{"formula": "Ru(C2H5)(CO)2* dissociation into Ru(CO)2* and C2H5* on Ru(10-15)", "xc": "harmonic transition-state theory on r2SCAN+rVV10//rev-vdW-DF2", "remark": "the same calculation in rev-vdW-DF2 missed its lab check on barriers", "log10 of the forward rate coefficient in s⁻¹ at 200 °C": 10.5, "log10 of the forward rate coefficient in s⁻¹ at 300 °C": 11.1, "log10 of the forward rate coefficient in s⁻¹ at 400 °C": 11.6, "log₁₀(k_−1/s⁻¹), reverse step, per site with θ = 1 for each reacting adsorbate, T = 300 °C": 9.8}